First-principles data

[rigid-ion Morse (force field)] SnGeSi4O12 [C2]: compression modulus = 30 GPa
[PET-OMAD-S (machine-learned potential)] Pd6Bi3SbSe4 [Cm]: compression modulus = 69 GPa
[PET-OMat-S (machine-learned potential)] VCoSi [F-43m]: compression modulus = 190 GPa
[PBE] Sn2AsP [P4/mmm]: compression modulus = 68 GPa
[PBEsol] ZrSn3O8 [R-3]: compression modulus = 219 GPa
[PET-OMat-S (machine-learned potential)] In2Ga2AlP5 [R3m]: compression modulus = 68 GPa
[PBE] ZnSiN2 (zinc silicon nitride) [P3m1]: compression modulus = 168 GPa
[PET-OMAD-S (machine-learned potential)] AuCu2Sn3 [C2/m]: compression modulus = 86 GPa
[MACE-MPA-0 (machine-learned potential)] Mo2WO9 [P-3m1]: compression modulus = 195 GPa
[LDA] Li2TaNbO6 [R3]: compression modulus = 134 GPa
[PBE] diamond-cubic Ge [Fd-3m]: compression modulus = 59 GPa; vs observed: bulk modulus 76.8 GPa
[PBE] SnF2 (stannous fluoride) [Fm-3m]: compression modulus = 72 GPa; vs observed: SnF2 (monoclinic, C2/c): bulk modulus 17.19 GPa (single crystal, 293 K, adiabatic, Hill average of single-crystal constants, ultrasonic pulse)